Ni3GaAs3 (Pm)
functional: r²SCAN+rVV10
ΔH_f: -0.3 eV atom⁻¹

Cd4BeO5 (P21/c)
functional: r²SCAN
ΔH_f: -1.6 eV atom⁻¹

orthorhombic BaV2Sb2 (Pnma, orthorhombic)
functional: r²SCAN
ΔH_f: -0.5 eV atom⁻¹

monoclinic Sn3VO5 (C2/m, monoclinic)
functional: r²SCAN+U+rVV10
ΔH_f: -1.8 eV atom⁻¹

Ni(BF4)F2 (P-1)
functional: r²SCAN+U
ΔH_f: -2.3 eV atom⁻¹

monoclinic Sc4BN5 (Cc, monoclinic)
functional: r²SCAN
ΔH_f: -2.0 eV atom⁻¹

Mg3Co4Ge3 (I4/mmm)
functional: r²SCAN
ΔH_f: -0.2 eV atom⁻¹

monoclinic CuAuSe (P2_1, monoclinic), spin polarization neglected
functional: r²SCAN+rVV10
ΔH_f: 0.0 eV atom⁻¹

WMn3Al4Si4 (P4/nmm)
functional: r²SCAN
ΔH_f: -0.3 eV atom⁻¹

orthorhombic MgAlGeN3 (Pna2_1, orthorhombic)
functional: r²SCAN
ΔH_f: -1.0 eV atom⁻¹

tetragonal RbU2O6 (P4mm, tetragonal)
functional: r²SCAN+U
ΔH_f: -3.1 eV atom⁻¹

tetragonal ScTi4Mn2 (I4/mmm, tetragonal)
functional: GGA-PBEsol
ΔH_f: 0.0 eV atom⁻¹

triclinic LaCo2AlO5 (P-1, triclinic)
functional: HSE
ΔH_f: -2.5 eV atom⁻¹

triclinic Ga2MoSe6 (P1, triclinic)
functional: r²SCAN+rVV10
ΔH_f: -0.5 eV atom⁻¹

monoclinic Mn2MoO6 (P2/c, monoclinic)
functional: r²SCAN+U
ΔH_f: -2.0 eV atom⁻¹

NbReCo (Imma)
functional: r²SCAN
ΔH_f: -0.1 eV atom⁻¹

monoclinic La2Ni2Te5 (C2/m, monoclinic)
functional: r²SCAN+rVV10
ΔH_f: -1.1 eV atom⁻¹

HfWRu (Cmcm)
functional: r²SCAN
ΔH_f: -0.3 eV atom⁻¹

tetragonal MgMnO2 (I-42d, tetragonal)
functional: r²SCAN+U
ΔH_f: -2.4 eV atom⁻¹

monoclinic Li5Fe3Zr2Ti2O15 (C2/c, monoclinic)
functional: r²SCAN
ΔH_f: -2.6 eV atom⁻¹

TmHf3O3N3 (I213)
functional: r²SCAN
ΔH_f: -2.8 eV atom⁻¹

trigonal Cr3ReO8 (P-3m1, trigonal)
functional: r²SCAN
ΔH_f: -2.1 eV atom⁻¹

orthorhombic FeCoB (Fmmm, orthorhombic)
functional: GGA-PBEsol
ΔH_f: -0.3 eV atom⁻¹

tetragonal manganese(II) sulfide (MnS) (I4/m, tetragonal)
functional: HSE
ΔH_f: -1.1 eV atom⁻¹
experimental value: MnS (cubic): formation enthalpy -214.2 kJ/mol (298 K)

tetragonal Mn2GeTe4 (P-4m2, tetragonal)
functional: r²SCAN+rVV10
ΔH_f: -0.3 eV atom⁻¹

monoclinic BiTi2O5 (C2/m, monoclinic)
functional: r²SCAN+U+rVV10
ΔH_f: -2.7 eV atom⁻¹

Sr2Nb2O5 (Cmcm)
functional: r²SCAN
ΔH_f: -2.9 eV atom⁻¹

monoclinic triuranium silicide (U3Si) (C2/m, monoclinic)
functional: r²SCAN
ΔH_f: -0.2 eV atom⁻¹
experimental value: U3Si (I4/mcm): formation enthalpy -22 kcal/mol (298 K)

triclinic AuWSe3 (P-1, triclinic)
functional: r²SCAN+rVV10
ΔH_f: -0.3 eV atom⁻¹

tetragonal Fe2AlSn (P4/nmm, tetragonal)
functional: r²SCAN
ΔH_f: -0.1 eV atom⁻¹

rhombohedral Cs4Al4Si19 (R3c, rhombohedral)
functional: LAK
ΔH_f: 0.0 eV atom⁻¹

triclinic Cr2RuS5 (P-1, triclinic)
functional: r²SCAN+rVV10
ΔH_f: -0.8 eV atom⁻¹